Crystal  System  Theory  Bond length from Pb to the ligand's O on N [Å]  Shortest lead–water bond length [Å]  Longest Pb–O(H2O) bond [Å]
dication [Pb(NH₂OH)(H₂O)₅]²⁺ in water  distorted pentagonal pyramidal, singlet, ligand bound by 1 O on N, protonated at amine N; ligand, in any protonation state: hydroxylamine  B3LYP-D4/C-PCM with no outer waters  2.342  2.611  2.831